First-principles data

compound, space group, system, theory, remark, result
Li interstitial in a-WO₃, -, "charge state +1, EF at midgap, averaged over the lowest-energy site of each cell", r2SCAN, not checked against measurements; a learned potential made the glass; the glass settled further in some cells, E_sol (ref. bulk Li) -4.72 eV; solution energy relative to a free Li atom -6.29 eV
Al₂Cu, I4/mcm, Ir(Al) center, optB86b-vdW on r²SCAN geometries, not checked against measurements, "defect formation energy of dissolved Ir, chemical potentials fixed by bulk Ir and bulk Al -0.18 eV"
hydrogenated amorphous silicon carbonitride (SiCN:H) with 21% H (modelled as Si46N32C26H28), -, "one CH4 molecule, at one cell's lowest site, centred 2.46 Å from the nearest atom of the undisturbed glass, closest contact H to H 2.21 Å", PBE0-D3(BJ) on r²SCAN+rVV10 geometries, "not checked against measurements; the glass is a bond-switching model; for the intact gas, which may also react with the glass", "binding energy of the dissolved species in the host (free gas as zero, negative if bound) -0.42 eV"
organosilicate glass (SiCOH) with CH3/Si = 2/3 (Si₂₇C₁₈O₄₅H₅₄ model), -, "one CO molecule, most favorable site in one cell, center to nearest glass atom 2.51 Å before insertion, shortest contact after insertion 2.55 Å for O–H", r²SCAN on r²SCAN+rVV10 geometries, not checked against measurements; the glass is a bond-switching model, "binding energy of the dissolved species in the host (free gas as zero, negative if bound) 0.00 eV"
HfN, Fm-3m, interstitial Ag, PBEsol on r²SCAN geometries, not checked against measurements; it pushes an atom of N off its site, "dissolution energy of Ag, referenced to bulk Ag 10.93 eV"
AlOs, Pm3̄m, "boron trapped by the aluminum vacancy, 8 Os and 6 Al around B, counting Al vacancy formation relative to pure Al, B chemical potential set by its α-rhombohedral phase", r²SCAN+rVV10 on rescaled r²SCAN geometries, not checked against measurements, solution energy E_sol excluding zero-point energy 2.17 eV
amorphous organosilica (SiCOH) with a quarter of its siloxane linkages replaced by Si-CH₂-Si (represented by Si₃₂C₁₆O₄₈H₃₂), -, "one Xe atom, most favorable site in one cell, center to nearest glass atom 3.44 Å before insertion, shortest contact after insertion 3.44 Å for Xe–H", PBE0-D3(BJ) on r²SCAN+rVV10 geometries, not checked against measurements; the glass is a bond-switching model, "binding energy of the dissolved species in the host (free gas as zero, negative if bound) -0.45 eV"
Ru, P6₃/mmc, "B bound to a monovacancy, B–Ru coordination number 8, vacancy formation term included, B chemical potential of α-rhombohedral boron", r2SCAN, not checked against measurements, solution energy E_sol excluding zero-point energy 2.00 eV
extra Na atom in OSG (SiCOH) with a methyl group on every Si, -, "defect charge 0, energetically preferred site of each cell, arithmetic mean over cells", r2SCAN, not checked against measurements; the glass is a bond-switching model, E_sol (ref. bulk Na) 0.94 eV; solution energy relative to a free Na atom -0.13 eV
MoSi₂, I4/mmm, "Ru(Mo) center, chemical-potential range limited by precipitation of the pure elements or by vacancies forming spontaneously, without other compounds as competing phases", optB86b-vdW on r²SCAN geometries, not checked against measurements; may not be converged with the cell's size, dissolution energy of Ru from bulk Ru (Mo-rich) 0.56 eV; dissolution energy of Ru from bulk Ru (Si-rich) -0.81 eV
amorphous SiO2 with one OH group to six Si (modelled as Si36O75H6), -, "one HCl molecule, at one cell's lowest site, centred 2.8 Å from the nearest atom of the undisturbed glass, closest contact H to O 1.86 Å", rev-vdW-DF2 on r²SCAN+rVV10 geometries, not checked against measurements; the glass is a bond-switching model, "binding energy of the dissolved species in the host (free gas as zero, negative if bound) -0.40 eV"
Al₃Ti, I4/mmm, "Ru(Al) center, most favorable crystallographically distinct site", optB86b-vdW on r²SCAN geometries, not checked against measurements, "defect formation energy of dissolved Ru, chemical potentials fixed by bulk Ru and bulk Al 0.42 eV"